{"compound": "Sn4PtIr", "space_group": "#123", "method": "DFT-LDA", "remark": "doubtful: it includes the strain energy of another functional's geometry", "E_mix (ref. PtSn2 and IrSn2, both Fm-3m) [meV atom⁻¹]": -28.08}